formula, case, functional, remark, result
fluorinated α-Al2O3(0001) with 10.2×10¹⁴ F/cm², "reaction Al(CH3)2* + F* → Al vacancy + AlF(CH3)2(g) at a top Al atom (originally bonded to 3 F and 3 O), 1.37 nm² cell of a rebuilt version of the surface", RPBE//r2SCAN+rVV10, "not checked against measurements; a state may be metastable; the starting site has a lower form; the surface has many rebuilt forms, and lower ones may exist", ΔE_des of the etch product 1.44 eV
RuH2 on Ru(0001), -, RPBE//rev-vdW-DF2, the same calculation in rev-vdW-DF2 missed its lab check, E_f relative to Ru(s) and H2(g) 0.65 eV
SnO2 (P42/mnm) with W on 4.17% of the Sn sites (1.1×10²¹ cm⁻³), "periodic array of neutral dopants, at the undoped r2SCAN lattice, no spin-orbit coupling", TASK on r2SCAN geometries, "not checked against measurements; dopant states pin the Fermi level, so the carrier count is an estimate", mean energy of the lowest majority-spin W d level in the conduction band (above the valence band edge) 3.48 eV; bottom of the lowest majority-spin W d level in the conduction band (above the valence band edge) 3.43 eV; top of the lowest majority-spin W d level in the conduction band (above the valence band edge) 3.53 eV; fractional occupation of the lowest-energy majority-spin W d level in the CB 49 %; share on W of the lowest majority-spin W d level in the conduction band 66 %
dissociative ionization of gas-phase PH2(OH) by electron impact to give PH(OH)⁺ + H + 2e⁻, -, r2SCAN-D4//ωB97X-D3(BJ), not checked against measurements, 0 K thermochemical limit for the reaction 11.64 eV
gas-phase reaction MoCl5 + H2O2 → Mo(OOH)Cl4 + HCl, -, ωB97X-D3(BJ), -, entropy of the doublet transition state relative to the separated reactants at 298 K and 1 bar -169.7 J/(mol K); zero-point energy correction to the activation enthalpy from separated reactants (doublet pathway) -9.3 kJ/mol
reaction step from Al(CH3)3Br* and MoO2Br* to Al(CH3)2Br* and MoO2(CH3)Br* on the Mo(110) facet, -, harmonic transition-state theory on r2SCAN+rVV10//rev-vdW-DF2, "the same calculation in rev-vdW-DF2 missed its lab check on barriers; an adsorbate has partly split; a pose with a barely broken bond is lower; the path may rise further; only an estimate, as no saddle converged; a reactant or product has no intact minimum; further bonds break past the saddle", "log10(kf/s⁻¹) at 200 °C, per site at unit coverages 0.1; log10(kf/s⁻¹) at 300 °C, per site at unit coverages 2.2; log10(kf/s⁻¹) at 400 °C, per site at unit coverages 3.6"
5-layer stack of WSe2 in AbA CaC AbA BcB CaC stacking, "stacking sequence read from the bottom up, capital letters denote anions", HSE06-D3(BJ) on r2SCAN+rVV10 geometries, not checked against measurements, "out-of-plane potential difference (top minus bottom, in vacuum) -92.7 mV; P_2D (out of plane, positive upward) -0.821 pC/m"
OH⁻-mediated Si–N bond breaking in the SiF3-NHSi(OH)3 cluster model of silicon nitride in water, "plus 3 explicit H2O, etchant conc. 1 M, proceeding associatively", LC-ωPBE-D3(BJ)/SMD//B3LYP-D4, this method missed its lab check, "G(reactant complex) − G(separated reactants) at 25 °C -17.2 kJ/mol; first transition-state free energy with respect to infinitely separated reactants (silicon–oxygen bond formation and hydrogen transfer, 25 °C) -1.2 kJ/mol; Gibbs free energy at 25 °C of adduct intermediate Int1 referenced to the infinitely separated reactants -77.8 kJ/mol; Gibbs energy of the Si–O bond-forming transition state (TS2) at 25 °C measured from the reactants at infinite separation -20.4 kJ/mol; Gibbs energy ΔG of the 2nd intermediate (addition complex) relative to the infinitely separated reactants at 25 °C -23.8 kJ/mol; free energy of the third transition state (2 hydrogen transfers) relative to the isolated reactants at 25 °C -16.4 kJ/mol"